DFT results

Q: What does TASK give for Al3Ga5Se5S3 (space group No. 156) (pressurized to 3 GPa)?
A: The electron effective mass m* is 0.74 m_e.